Calculated properties

Calculations on AlN(0001) with 75% of the surface Al atoms terminated by NH2 and 25% by NH3, after replacement of 3.0 NH2/nm² with Br (A = 1.00 nm² per surface cell) with r²SCAN+rVV10 (remark: a rebuilt layer, which a real surface needn't reach; from a provisional projection; the polar slab has an unscreened field) yield a mean ICOHP per Br-Al bond, added Br with 1 Al neighbors of -5.92 eV and a mean Br-Al bond order (ICOBI) for added Br bonded to 1 Al of 0.77.